At the r2SCAN meta-GGA level, monoclinic Mo2Pd3Pt4 [C2/m] shows an interband ε2 (3 eV) of 25 and an interband ε2 (5 eV) of 6.3.
At the r2SCAN meta-GGA level, monoclinic LaRuSi2 [P21/m] shows an interband ε2 (3 eV) of 14 and an interband ε2 (5 eV) of 9.5.
At the r2SCAN meta-GGA level, orthorhombic La2Mg4PdPt [Amm2] shows an interband ε2 (3 eV) of 8.3 and an interband ε2 (5 eV) of 5.8.
According to r2SCAN meta-GGA, Sr2PtZn [Amm2] has an interband ε2 (3 eV) of 5.7 and an interband ε2 (5 eV) of 2.7.
At the r2SCAN meta-GGA level, orthorhombic Sc5Mo2C7 [Cmmm] shows an interband ε2 (0.5 eV) of 22, an interband ε2 (0.75 eV) of 17, an interband ε2 (1 eV) of 17, an interband ε2 (1.25 eV) of 19, an interband ε2 (1.5 eV) of 17 and an interband ε2 (2 eV) of 14.
According to r2SCAN meta-GGA, hexagonal Hf3PdCu2Al3 [P-62m] has an interband ε2 (3 eV) of 15 and an interband ε2 (5 eV) of 9.6.
At the r2SCAN meta-GGA level, orthorhombic Sc5MgNi6 [Immm] shows an interband ε2 (3 eV) of 13 and an interband ε2 (5 eV) of 11.
At the r2SCAN meta-GGA level, orthorhombic Pd8Al2Ge [Immm] shows an interband ε2 (3 eV) of 10 and an interband ε2 (5 eV) of 5.4.